Formula; Symmetry; System; Theory; Remark; Result
orthorhombic potassium palladium oxide K2PdO2; Cmc21; barium on the potassium site (18-fold site), sublattice concentration 1/12; r²SCAN; -; "net μ_spin per cell 1 μ_B; maximum local spin moment 0.329 μ_B"
monoclinic Ba-Mg compound Ba5Mg; C2/m; -; HSE; doubtful: it includes the strain energy of another functional's geometry; ΔH_f 0.04 eV atom⁻¹
monoclinic SrGeN2; P21/c; neutral strontium vacancy, 32-atom cell, chemical potentials of the pure elements; HSE; -; formation energy E_f 6.13 eV
cubic Pt-In compound PtIn; Pm-3m; -; HSE; -; DOS near E_F (about ±0.4 eV) 0.283 states/eV per atom
trigonal scandium gallium fluoride Sc2GaF9; P-3m1; -; GGA-PBEsol; -; low-frequency dielectric constant 7.3
monoclinic Bi2Sb2Se3Te3; C2/m; neutral antimony vacancy, supercell of 30 atoms; CAM-B3LYP; doubtful: the moment doesn't fit the electron count, so bands are partly filled on this k-mesh; "computed widest band gap in the vicinity of the Fermi level 0.569 eV; computed HOMO-LUMO gap 0.000 eV; net μ_spin per cell 2.5 μ_B; maximum local spin moment 0.278 μ_B"
Ru3Ir2Ni; P3m1; -; SevenNet-l3i5 (machine-learned potential); -; ΔH_f 0.08 eV atom⁻¹
hexagonal Mg-Pd-Ag compound Mg3Pd2Ag3; P-62m; -; GGA-PBEsol; -; DOS near E_F (about ±0.4 eV) 0.323 states/eV per atom
vacancy-ordered double perovskite Rb2HfCl6; Fm-3m; (111) surface, 17.5 Å film; r2SCAN+rVV10; -; electron affinity χ 2.61 eV
trigonal Ni-Pt compound NiPt(11-20) surface; P3m1; t_film = 6.7 Å; LDA; -; work function 5.01 eV
In3AlNP3; Cm; neutral Al-on-In antisite (site 2 of 6), 48-atom cell, from the pure elements; r²SCAN; -; formation energy E_f -1.01 eV
orthorhombic Cu2SnS2Se; Cmc21; -; GGA-PBEsol; -; "G_H 25.82 GPa; isotropic Young's modulus in the Voigt–Reuss–Hill (VRH) scheme 69.32 GPa; ν_H 0.343; v_L (polycrystal) 4.535 km/s; v_t (polycrystal) 2.219 km/s; Θ_D (elastic) 271.0 K"
Zr2PdAl; P4/mmm; -; HSE; doubtful: it includes the strain energy of another functional's geometry; ΔH_f -0.60 eV atom⁻¹
tetragonal tungsten gallium silicide W2GaSi3; P4mm; neutral tungsten on the gallium site, supercell of 24 atoms; r²SCAN; -; DOS near E_F (about ±0.4 eV) 0.203 states/eV per atom
monoclinic SrTeF6(100) surface; C2/m; t_film = 8.9 Å; r²SCAN; -; electron affinity χ 2.20 eV
rhombohedral Rh-Co-Ni compound RhCo5Ni(11-20) surface; R3m; t_film = 6.3 Å; N12; doubtful: it includes the strain energy of another functional's geometry; surface energy per unit area 2.52 J/m2
Au-Ag compound Au3Ag8; -; (100)-oriented slab, ~9 Å thick ({510} of the parent cubic lattice), outermost Ag replaced by Cu; r²SCAN; -; DOS near E_F (about ±0.2 eV) 0.256 states/eV per atom
tetragonal Ti-Ru-Al compound TiRu4Al3; I4/mmm; manganese on the ruthenium site, sublattice concentration 1/16; GGA-PBEsol; doubtful; energy of substitution 0.71 eV
tetragonal barium niobium arsenide BaNbAs; P4/nmm; neutral barium vacancy, 24-atom cell, chemical potentials of the pure elements; r²SCAN; -; formation energy E_f 2.21 eV
hexagonal Co-Al compound Co2Al5; P63/mmc; iridium on the cobalt site (12-fold site), sublattice concentration 1/8; LDA; -; DOS near E_F (about ±0.4 eV) 0.270 states/eV per atom
orthorhombic hafnium molybdenum germanide Hf10MoGe5; Amm2; far configuration; GGA-PBEsol; -; DOS near E_F (about ±0.4 eV) 0.680 states/eV per atom
monoclinic Co2Ni2Ge3Si5; Cm; -; GGA-PBEsol; -; ΔH_f -0.39 eV atom⁻¹
ZrSn2S3Se3; P3m1; -; r2SCAN+D3(BJ); -; "lattice parameter a 7.489 Å; lattice parameter c 18.23 Å"
La4GaSb; C2/c; (100) surface, 8.2 Å film; r²SCAN; -; "mean nearest-neighbour distance 3.087 Å; vertical distance between the film's topmost and bottommost nuclei 7.224 Å; shortest interatomic contact 2.941 Å"
triclinic La-Zn-Ga compound LaZnGa3; P-1; neutral zinc vacancy, 30-atom cell, chemical potentials of the pure elements; r²SCAN; -; formation energy E_f 0.44 eV
trigonal Ag-Cu-In compound Ag4CuIn(11-20) surface; P3m1; t_film = 5.9 Å; GGA-PBEsol; -; work function 4.34 eV
MoPt4; C2/m; -; r²SCAN; -; "lattice parameter a 8.821 Å; unit cell dimension b 3.902 Å; lattice parameter c 6.237 Å"
UWB4; Cmmm; Sr substituting for U, 1 in 4; r²SCAN; doubtful; energy of substitution 1.99 eV
monoclinic ordered Hf0.5Zr0.5Cl4; P2; -; r2SCAN+D3(BJ); -; mean atomic volume 27.1 A^3/atom
TaMo3Se7Cl; P1; middle pair; r²SCAN; -; DOS near E_F (about ±0.4 eV) 0.466 states/eV per atom
tetragonal Sr2Pd4PAs3; P-4m2; neutral arsenic vacancy (4-fold site), supercell of 40 atoms; GGA-PBEsol; -; DOS near E_F (about ±0.4 eV) 0.512 states/eV per atom
rhombohedral Ru-Ir-Co compound RuIr2Co2; R-3m; -; r²SCAN; -; ΔH_f 0.13 eV atom⁻¹